Calculated properties

Al₅Co₄Fe (P4/mmm, tetragonal) was studied in OFR2, where its density of states within about 0.2 eV of the Fermi level equals 0.422 states/eV per atom, its spin polarisation near the Fermi level equals -30.54 % and its largest spin moment on one atom equals 0.340 μB.
A neutral Li interstitial in Hf3TiSSe7 (P3m1) (36-atom cell) was studied in r2SCAN+D3(BJ), where its largest shift of a host atom equals 0.139 Å.
Within HSEsol, a (0 1 0)-oriented surface of BaVS₃ (barium vanadium sulfide) (Cmc2₁, orthorhombic) (slab thickness = 11.4 Å) is found to have a net moment of 0.1 μB/atom.
PbPdYb (P-62m, hexagonal) was studied in revTPSS, where its density of states within about 0.4 eV of the Fermi level equals 0.450 states/eV per atom.
Within r2SCAN+D3(BJ), a nanosheet of Ga₂TeS (P-3m1, trigonal) (1 layer thick) is found to have a cleavage energy of 0.3 J/m2.
Bi substituting for Te (site 1 of 3) in a sheet of V₂Te₃ (doped with 8.33% bismuth) was studied in HSE06, where its density of states within about 0.4 eV of the Fermi level equals 0.255 states/eV per atom.
Al₄MgSr (10-10) (P6/mmm, hexagonal) (slab thickness = 4.0 Å) was studied in optB88-vdW, where its work function equals 4.7 eV.
In₃Cu (0 1 0) (P2₁/m, monoclinic) (slab thickness = 7.9 Å) was studied in PBEsol, where its surface energy equals 0.7 J/m2.
SrPd3Ga (P4/nmm) was studied in HSE06 (remark: doubtful: it includes the strain energy of another functional's geometry), where its energy of formation equals -0.8 eV/atom.
Within DD-r2SCANH, a neutral H interstitial in BiInTl₂Br₆ (R3, rhombohedral) (supercell of 30 atoms) is found to have a calculated gap between filled and empty levels of 1.551 eV, a net spin moment of the cell of 1 μB and a largest spin moment on one atom of 0.324 μB.
Sn₂Pb₅S₇ (0 1 0) (P-1, triclinic) (slab thickness = 13.0 Å) was studied in PBEsol, where its electron affinity equals 3.6 eV.
GaNiPtRh (F-43m, cubic) was studied in PBEsol+DMFT, where its largest lasting moment of a d shell in the paramagnet equals 0.662 μB and its largest instantaneous moment of a d shell equals 1.179 μB.
Within HSE06, In substituting for Zn (site 1 of 3) in Zn₃Mg₂Se₂Te₃ (Cm, monoclinic) (sublattice concentration 1/9) is found to have a substitution energy of 1.5 eV.
GaFeZr (P-62m, hexagonal) was studied in LDA (remark: doubtful: it includes the strain energy of another functional's geometry), where its energy of formation equals -0.5 eV/atom.
Within LDA, Pt substituting for Ru (site 5 of 5) in RuIr (Cm) (1 in 15) is found to have a density of states within about 0.4 eV of the Fermi level of 0.976 states/eV per atom.
A neutral As-on-Al antisite (site 2 of 3) in In3Ga2Al3As8 (Cm) (48-atom cell, from the pure elements) was studied in mBEEF (remark: doubtful: it includes the strain energy of another functional's geometry), where its defect formation energy equals 2.5 eV.
Ga₈Co₂Mn (Cmmm, orthorhombic) was studied in PBEsol, where its lattice constant a equals 7.994 Å, its lattice constant b equals 10.61 Å, its lattice constant c equals 4.030 Å, its density equals 7.100 g/cm³, its mean distance to the nearest neighbour equals 2.388 Å and its shortest distance between two atoms equals 2.357 Å.
A nanosheet of Hf₂SSe₃ (P2₁/m, monoclinic) (1 layer thick) was studied in TASK (remark: doubtful), where its mean electron mass equals 0.41 m_e.
Within r²SCAN, Zn substituting for Ge in CoNi5Ge2 (Pbam) (1 in 8) is found to have a lattice constant a of 5.008 Å, a lattice constant b of 10.04 Å, a lattice constant c of 3.520 Å, a mean distance from the doped site to its 12 nearest neighbours of 2.507 Å and a change in volume per atom of 0.052 %.
Pd3Se2 (Cmcm) was studied in HSE06 (remark: doubtful: it includes the strain energy of another functional's geometry), where its energy of formation equals -0.3 eV/atom.
Within PBEsol, a neutral Mg vacancy (12-fold site) in Mg3Ag7Ga2 (I4/mmm) (24-atom cell, from the pure elements) is found to have a defect formation energy of 1.8 eV.
Al₃IrCa₃Si₂ (10-10) (P-62m, hexagonal) (slab thickness = 5.9 Å) was studied in PBEsol, where its density of states within about 0.2 eV of the Fermi level equals 1.221 states/eV per atom.
Within LDA, Sr2CuSb (I4/mmm) is found to have a volume of 28 Å³/atom.
Bi substituting for Te (next to 3 Pb and 3 Sn) in HgSn₂Pb₃Te₆ (P-1, triclinic) (sublattice concentration 1/18) was studied in BEEF-vdW (remark: doubtful: it includes the strain energy of another functional's geometry), where its substitution energy equals 1.3 eV.
Within OFR2, Sn₄CoFe₃ (Im-3m, cubic) (remark: not the ground state; doubtful: it includes the strain energy of another functional's geometry) is found to have an energy of formation of 0.3 eV/atom.
Within PBEsol, the neutral Mg self-interstitial in Cd₄MgSeTe₄ (Cm, monoclinic) (supercell of 30 atoms) is found to have a calculated widest gap near the Fermi level of 0.521 eV and a calculated gap between filled and empty levels of 0.315 eV.
A neutral Nb vacancy (site 3 of 4) in Nb₁₅Ti (Pm-3m, cubic) (32-atom cell, Ti-rich growth conditions) was studied in r2SCAN+SOC, where its defect formation energy equals 2.5 eV.
Si substituting for Ga (next to 1 P and 3 Sb) in Ga₄InP₂Sb₃ (Cm, monoclinic) (sublattice concentration 1/12) was studied in r2SCAN+SOC, where its density of states within about 0.4 eV of the Fermi level equals 0.179 states/eV per atom.
Within r²SCAN, Nb substituting for Ge in ilmenite-type magnesium metagermanate (R-3, rhombohedral) (sublattice concentration 1/8) is found to have a lattice constant a of 4.997 Å, a lattice constant c of 13.74 Å, a mean distance from the doped site to its 6 nearest neighbours of 2.041 Å and a change in volume per atom of 2.177 %.
Co₈W (0 0 1) (I4/mmm, tetragonal) (slab thickness = 3.5 Å) was studied in PBEsol, where its work function equals 4.8 eV.
Within PBEsol+SOC, Al₂Pt₂Ba (1 0 0) (P4/nmm, tetragonal) (slab thickness = 6.6 Å) is found to have a work function of 3.4 eV.
Within r²SCAN, InPdBa (0 1 0) (C2/m, monoclinic) (slab thickness = 9.5 Å) is found to have a density of states within about 0.2 eV of the Fermi level of 0.662 states/eV per atom.